First-principles data

Formula & Case & Method & Remark & Result \\
\hline
amorphous HfO2 with 6.7 OH per nm² & reaction HfCl4 → HfCl3* + Cl*, 1.19 nm² cell, gas at 10 Pa & transition-state theory on HSE06-D3(BJ)//r2SCAN+rVV10 & r2SCAN+rVV10 missed its lab check on sticking probabilities; one patch of a glass that a learned potential made; the product can fall back, so it assumes a further step that takes 1 s & log10 of the site-normalised net rate (s⁻¹) at 150 °C, parallel reactions not considered -2.7; log10 of the site-normalised net rate (s⁻¹) at 250 °C, parallel reactions not considered -2.1; log10 of the site-normalised net rate (s⁻¹) at 350 °C, parallel reactions not considered -1.7; log10 of the site-normalised net rate (s⁻¹) at 450 °C, parallel reactions not considered -1.5 \\
amorphous SiO₂ surface bearing 4.1 OH groups per nm² & reaction O-H* + HfCp(NMe2)3 → O-Hf(C5H5)(NMe2)2* + HNMe2 (HfCp(NMe2)3 = (cyclopentadienyl)tris(dimethylamido)hafnium) at a full inhibitor layer of butanoic acid (bound by nPrCOOH + OH* → C4H7O2* + H2O; 3.4 per nm²), less one molecule per cell,, 1.45 nm² supercell, gas pressure 10 Pa & transition-state theory on ωB97M-V//r2SCAN+rVV10 & not checked against measurements; from a constrained structure, not a true saddle; one patch of a glass that a learned potential made; the separated products may be too high; the slab has a lower form; with estimated vibrations & log10 of the site-normalised net rate (s⁻¹) at 150 °C, parallel reactions not considered 4.1; log10 of the site-normalised net rate (s⁻¹) at 250 °C, parallel reactions not considered 4.1; log10 of the site-normalised net rate (s⁻¹) at 350 °C, parallel reactions not considered 4.0 \\